DFT results

Calculations on a regular Si-O bond near the interface of SiO2 on relaxed Si0.25Ge0.75(001) (0.4 Å into the Si0.25Ge0.75 from interface 1, total charge 0, reaction: Si-O + H2 → Si-H + H-O) with r²SCAN+rVV10 (remark: one path at one site in one model; the products have a lower arrangement; not checked against measurements) yield an energy of the final state with respect to the neutral site plus free H2 of 1.37 eV.

With RPBE, we obtain for an O vacancy near the interface of orthorhombic HfO2(100) on amorphous SiO2 (1.8 Å into the orthorhombic HfO2 from interface 1, total charge 0, reaction: the O vacancy + H2 → 2 H on its cations) (remark: one path at one site in one model; an end point may not be fully relaxed; the path dips below its end; not checked against measurements) an energy of the final state with respect to the neutral site plus free H2 of -0.58 eV.